Calculated properties

MnTiO3-I / WC (remark: not the ground state) / mean electron mass: 1.93 electron masses
monoclinic Ge2SiN4 (P21/m, #11), +3% biaxial strain in the (001) plane / PBE / mean electron mass: 0.30 electron masses
orthorhombic Ca2TiSnO6 (Pmm2, #25) / PBE / mean electron mass: 1.76 electron masses
orthorhombic ordered Hf0.75Zr0.25O2 (Amm2, #38), -0.8% uniaxial strain along [100] / PBE / mean electron mass: 0.87 electron masses
trigonal Cu2InScO4 (P-3m1, #164) / PBE+U+D3(BJ) / mean electron mass: 0.40 electron masses
cubic KLaTi2O6 (Fm-3m, #225) / r²SCAN / mean electron mass: 0.60 electron masses
InScZnO4 (R3m), -1.6% biaxial strain in the (11-20) plane / PBEsol / mean electron mass: 0.26 electron masses
monoclinic Cu2PbO2 (C2/c, #15) / r²SCAN / mean electron mass: 0.41 electron masses
orthorhombic InGa2Al2P5 (Imm2, #44), -3.6% biaxial strain in the (010) plane / LDA / mean electron mass: 0.37 electron masses
monoclinic YInN2 (Cm, #8) / PBEsol / mean electron mass: 0.17 electron masses
orthorhombic LiH2OCl (Cmcm, #63), -0.75% biaxial strain in the (100) plane / PBE+D3 / mean electron mass: 0.47 electron masses
KLaSn2O6 (P4/mmm), +1% biaxial strain in the (110) plane / PBEsol+SOC / mean electron mass: 0.20 electron masses
tetragonal Ba3Si2 (P43212, #96) / PBEsol (remark: doubtful) / mean electron mass: 1.09 electron masses
monoclinic ordered In0.4Al0.6As (C2, #5), +2% biaxial strain in the (001) plane / PBE / mean electron mass: 0.05 electron masses
monoclinic GaAl2N3 (Cm, #8), -2.4% uniaxial strain along [100] / PBE / mean electron mass: 0.27 electron masses
Al2O3 (R-3) / PBEsol / mean electron mass: 0.38 electron masses